{"compound": "TaNbAsP", "space_group": "Pc, #7", "system": "neutral P-site vacancy (next to 4 Nb and 2 Ta), 32-atom host supercell, chemical potentials taken from the elemental phases", "method": "r²SCAN+SOC", "remark": "doubtful: it includes the strain energy of another functional's geometry", "formation enthalpy [eV]": 4.70}
{"compound": "Hf4Ta2Al3C3", "space_group": "C2/c, #15", "system": "neutral C-site vacancy (site 1 of 2), 24-atom host supercell, chemical potentials taken from the elemental phases", "method": "HSE06", "remark": "doubtful: it includes the strain energy of another functional's geometry", "formation enthalpy [eV]": 3.57}